Computed values

r2SCAN gives Pb2NiF6 (P-3m1) a largest single-site spin moment (m_max) of 1.738 μ_B.